At the r2SCAN with half a core hole level, an O atom (neighbours Ga at 2.13 Å (which has 6 O), In at 2.14 Å (6 O), In at 2.18 Å (7 O), In at 2.23 Å (6 O)) in amorphous indium-gallium oxide (2:1 In:Ga) (undefected host, quenched structure no. 2, broadening width 1 eV, energies corrected to reproduce the experimental peak in ZnO) (remark: such values missed their lab check; a learned potential made the glass) shows a photon energy at which the O K-edge absorption cross section first reaches 0.25 Mb of 531.54 eV, a center of gravity of the O K-edge absorption from 528 to 548 eV of 538.60 eV, an O K-edge XAS peak position (1st of 2 peaks) of 533.7 eV and an O K-edge photoabsorption peak location (no. 2 of 2) of 540.6 eV.
At the r2SCAN with half a core hole level, an O atom (neighbours Zn at 1.95 Å (which has 3 O), Zn at 1.95 Å (4 O), In at 2.08 Å (5 O); 3.38 Å from the defect) at an O vacancy (charge 0; the missing O was bonded to 1 In, 1 Ga and 2 Zn; nearest metals In at 1.9 Å, Zn at 2.0 Å, Zn at 2.2 Å, Ga at 2.3 Å and Zn at 3.6 Å) in low-density a-InGaZnO4 (ρ = 5.53 g/cm³) (spectrum broadened by 1 eV, photon energies calibrated using the experimental ZnO peak) (remark: such values missed their lab check; a learned potential made the glass) shows a photon energy at which the O K-edge absorption cross section first reaches 0.25 Mb of 530.64 eV, a center of gravity of the O K-edge absorption from 528 to 548 eV of 538.19 eV, an O K-edge XAS peak position (1st of 2 peaks) of 537.5 eV and an O K-edge photoabsorption peak location (no. 2 of 2) of 545.6 eV.
According to r2SCAN with a full core hole, an O atom (neighbours Zn at 1.80 Å (which has 3 O), Ga at 1.89 Å (4 O), Zn at 1.99 Å (5 O), Zn at 2.16 Å (4 O); 3.59 Å from the defect) at an O vacancy (charge +2; the missing O was bonded to 1 Ga and 3 Zn; nearest metals Zn at 2.5 Å, Zn at 2.7 Å, Zn at 2.8 Å, Zn at 2.9 Å and Ga at 3.0 Å) in amorphous gallium-zinc oxide (1:2 Ga:Zn) (spectrum broadened by 1 eV, photon energies calibrated using the experimental ZnO peak) (remark: such values missed their lab check; a learned potential made the glass; includes a lasting rearrangement of the glass) has a photon energy at which the O K-edge absorption cross section first reaches 0.25 Mb of 532.10 eV, a center of gravity of the O K-edge absorption from 528 to 548 eV of 538.93 eV, an O K-edge XAS peak position (1st of 2 peaks) of 537.6 eV and an O K-edge photoabsorption peak location (no. 2 of 2) of 541.9 eV.
According to LAK with a full core hole on r2SCAN geometries, an O atom (neighbours In at 2.05 Å (which has 4 O), In at 2.15 Å (5 O), In at 2.27 Å (5 O); 2.35 Å from the defect) at an O vacancy (charge +2; the missing O was bonded to 2 In and 2 Zn; nearest metals Zn at 2.2 Å, In at 2.5 Å, Zn at 2.6 Å, In at 2.6 Å and Zn at 3.3 Å) in amorphous indium-zinc oxide (1:2 In:Zn) (spectrum broadened by 1 eV, photon energies calibrated using the experimental ZnO peak) (remark: such values missed their lab check; a learned potential made the glass) has a photon energy at which the O K-edge absorption cross section first reaches 0.25 Mb of 530.77 eV, a center of gravity of the O K-edge absorption from 528 to 548 eV of 537.62 eV, an O K-edge XAS peak position (1st of 3 peaks) of 532.3 eV, an O K-edge photoabsorption peak location (no. 2 of 3) of 535.2 eV and a photon energy at the 3rd of 3 O K-edge absorption maxima of 539.2 eV.
According to LAK with a full core hole on r2SCAN geometries, an O atom (neighbours Zn at 1.93 Å (which has 4 O), Zn at 1.99 Å (4 O), In at 2.07 Å (6 O)) in amorphous indium-zinc oxide (5:1 In:Zn) (undefected host, quenched structure no. 2, broadening width 1 eV, energies corrected to reproduce the experimental peak in ZnO) (remark: such values missed their lab check; a learned potential made the glass) has a photon energy at which the O K-edge absorption cross section first reaches 0.25 Mb of 531.16 eV, a center of gravity of the O K-edge absorption from 528 to 548 eV of 538.20 eV, an O K-edge XAS peak position (1st of 5 peaks) of 533.6 eV, an O K-edge photoabsorption peak location (no. 2 of 5) of 535.4 eV, a photon energy at the 3rd of 5 O K-edge absorption maxima of 539.6 eV and an O K-edge XAS peak position (4th of 5 peaks) of 543.5 eV.
At the r2SCAN with a full core hole level, an O atom (neighbours Zn at 1.98 Å (which has 4 O), Ga at 2.00 Å (5 O), Zn at 2.05 Å (4 O), In at 2.28 Å (6 O)) in amorphous mixed oxide of indium, gallium and zinc in the atomic proportions 2:1:3 (undefected host, quenched structure no. 6, broadening width 1 eV, energies corrected to reproduce the experimental peak in ZnO) (remark: such values missed their lab check; a learned potential made the glass) shows a photon energy at which the O K-edge absorption cross section first reaches 0.25 Mb of 532.38 eV, a center of gravity of the O K-edge absorption from 528 to 548 eV of 538.06 eV, an O K-edge XAS peak position (1st of 3 peaks) of 534.1 eV, an O K-edge photoabsorption peak location (no. 2 of 3) of 535.5 eV and a photon energy at the 3rd of 3 O K-edge absorption maxima of 541.8 eV.